Calculated properties

With MS2, we obtain for TaTiGe$_2$Si$_2$ in F222, #22 a N(E) within ~0.4 eV of E$_F$ of 0.296 states/eV per atom. With DFT-r2SCAN, we obtain for WNbSe$_4$ in P$\bar{6}$m2, #187 a N(E) within ~0.4 eV of E$_F$ of 0.396 states/eV per atom. Calculations on the $\mathrm{Mn_{Co}}$ defect in NiCoFe in I4mm, #107 (1 of 9 replaced) with DFT-PBEsol yield a N(E) within ~0.4 eV of E$_F$ of 1.090 states/eV per atom, a near-E$_F$ spin polarization of -41.50 %, a total magnetic moment per cell of 44.78 Bohr magnetons and a maximum site-projected spin moment of 2.808 Bohr magnetons. Calculations on the $\mathrm{Zr_{Hf}}$ defect in MoHfN$_2$ in P$\bar{6}$m2, #187 (25% Zr substitution) with DFT-r2SCAN yield a N(E) within ~0.4 eV of E$_F$ of 0.256 states/eV per atom. Calculations on the $\mathrm{Mg_{Ag}}$ defect in Al$_6$Ag in R$\bar{3}$, #148 (1 of 4 replaced) with DFT-r2SCAN yield a N(E) within ~0.4 eV of E$_F$ of 0.355 states/eV per atom. Calculations on α-Zr in P63/mmc with DFT (LDA) yield a N(E) within ~0.4 eV of E$_F$ of 1.103 states/eV per atom. Calculations on the $\mathrm{Pt_{Pd}}$ defect in Pd$_3$Lu in Pm$\bar{3}$m, #221 (1 of 24 replaced) with DFT-PBEsol (remark: doubtful) yield a N(E) within ~0.4 eV of E$_F$ of 0.500 states/eV per atom. With DFT (LDA), we obtain for the $\mathrm{Sn_{Al}}$ defect (site 1 of 4) in Al$_5$Ta$_3$ in Pmmm, #47 (10% Sn substitution) a N(E) within ~0.4 eV of E$_F$ of 0.538 states/eV per atom. Calculations on the $\mathrm{Ge_{Al}}$ defect (next to 2 Ag, 6 Al and 4 Cu) in Al$_2$CuAg in P2/m, #10 (with 12.5% germanium and +2.4% equibiaxial strain parallel to (001) in the ordered crystal's frame) with PBE+D3(BJ) yield a N(E) within ~0.4 eV of E$_F$ of 0.342 states/eV per atom. Calculations on MoSi$_3$C$_4$ in P3m1, #156 with GFN1-xTB (tight binding) yield a N(E) within ~0.4 eV of E$_F$ of 0.427 states/eV per atom. Calculations on the $\mathrm{Zr_{Ti}}$ defect (site 4 of 4) in Ti$_7$CN$_6$ in R$\bar{3}$m, #166 (14.3% Zr substitution) with DFT-r2SCAN yield a N(E) within ~0.4 eV of E$_F$ of 0.370 states/eV per atom. Calculations on the neutral $\mathrm{Nb_{Al}}$ defect in AlNb$_3$C$_2$ in P6$_3$/mmc, #194 (48 atoms/cell) with DFT-PBEsol yield a N(E) within ~0.4 eV of E$_F$ of 0.355 states/eV per atom. Calculations on HfCoNiSi2 in C2/m with DFT-r2SCAN (remark: doubtful: a missing or small moment may come from starting with too little spin, or none) yield a N(E) within ~0.4 eV of E$_F$ of 0.581 states/eV per atom. Calculations on ZrTiV2Co4Si4 in Pm with DFT-r2SCAN yield a N(E) within ~0.4 eV of E$_F$ of 0.732 states/eV per atom. Calculations on As substituting for Si (site 5 of 6) in HfZrTi2Si8 in Cm (1 in 16) with DFT-r2SCAN yield a N(E) within ~0.4 eV of E$_F$ of 0.312 states/eV per atom. With DFT-PBEsol, we obtain for the $\mathrm{Pd_{Ni}}$ defect in AlNi in R$\bar{3}$m, #166 (+1.6% (0001) biaxial strain ({111} of the parent cubic lattice), 1 out of 16 replaced) a N(E) within ~0.4 eV of E$_F$ of 0.493 states/eV per atom. With DFT (LDA), we obtain for the $\mathrm{In_{Sn}}$ defect in Sn$_3$WS$_8$ in R$\bar{3}$m, #166 (16.7% In substitution) a N(E) within ~0.4 eV of E$_F$ of 0.292 states/eV per atom. Calculations on the neutral $\mathrm{Te_{i}}$ defect in alpha-MnTe (36 atoms/cell) with DFT-PBEsol yield a N(E) within ~0.4 eV of E$_F$ of 0.305 states/eV per atom, a near-E$_F$ spin polarization of -1.60 %, a total magnetic moment per cell of 0.116 Bohr magnetons and a maximum site-projected spin moment of 4.061 Bohr magnetons. Calculations on the neutral $\mathrm{V_{W}}$ defect in MoPt2-type Pt$_2$W (27 atoms/cell) with DFT-PBE yield a N(E) within ~0.4 eV of E$_F$ of 0.599 states/eV per atom. With DFT-r2SCAN, we obtain for hexagonal Pd$_2$Si a N(E) within ~0.4 eV of E$_F$ of 0.196 states/eV per atom. Calculations on the $\mathrm{Ta_{W}}$ defect in WNbS$_2$Se$_2$ in P3m1, #156 (1 of 4 replaced) with DFT-PBEsol (remark: doubtful) yield a N(E) within ~0.4 eV of E$_F$ of 0.505 states/eV per atom. With DFT (LDA), we obtain for NaCl-type ZrP (remark: doubtful: the k-mesh, or the interpolation on it, may be too coarse) a N(E) within ~0.4 eV of E$_F$ of 0.472 states/eV per atom. Calculations on the $\mathrm{Sb_{Te}}$ defect (site 3 of 4) in MoSeTe in Pm, #6 (25% Sb substitution) with r²SCAN+rVV10 yield a N(E) within ~0.4 eV of E$_F$ of 0.408 states/eV per atom. Calculations on P substituting for C in Hf2CN in R-3m (12.5% P) with DFT-PBEsol yield a N(E) within ~0.4 eV of E$_F$ of 0.238 states/eV per atom. Calculations on the $\mathrm{Li_{Ag}}$ defect in In$_4$CuAg in I422, #97 (1 of 4 replaced) with DFT-PBE yield a N(E) within ~0.4 eV of E$_F$ of 0.375 states/eV per atom. With DFT-PBE, we obtain for TaMo2SnS8 in P-6m2 a N(E) within ~0.4 eV of E$_F$ of 0.226 states/eV per atom. Calculations on the $\mathrm{Sb_{Bi}}$ defect in BiMgLi$_2$ in P4/mmm, #123 (1 of 8 replaced) with DFT-r2SCAN (remark: doubtful) yield a N(E) within ~0.4 eV of E$_F$ of 0.216 states/eV per atom. With DFT (LDA), we obtain for the $\mathrm{Hg_{In}}$ defect in InNi$_6$As in P4/mmm, #123 (1 of 4 replaced) (remark: doubtful) a N(E) within ~0.4 eV of E$_F$ of 0.739 states/eV per atom. Calculations on Nb$_2$CSn MAX phase in P6$_3$/mmc, #194 with DFT-PBEsol yield a N(E) within ~0.4 eV of E$_F$ of 0.484 states/eV per atom. With DFT-PBE, we obtain for NiCo$_3$Si$_4$ in R3, #146 a N(E) within ~0.4 eV of E$_F$ of 0.349 states/eV per atom. Calculations on ordered LaAu$_3$Sn$_{0.5}$Si$_{0.5}$Al in C2/m, #12 with DFT-PBE yield a N(E) within ~0.4 eV of E$_F$ of 0.387 states/eV per atom. With PW91, we obtain for the $\mathrm{Zr_{Ta}}$ defect (site 1 of 2) in VNbTa$_4$C$_4$ in C2/m, #12 (25% Zr substitution) a N(E) within ~0.4 eV of E$_F$ of 0.318 states/eV per atom.